Calculated properties

Calculations on F at the O position (FO) in M-type TaLuO4 [C2/c] (site 8f at 0.16 0.29 0.66) with r2SCAN with HSE06 band edges yield a charge-state transition level (+/0) referenced to the VBM of 4.39 eV and a charge-state transition level (+/0) under the CBM of 1.33 eV.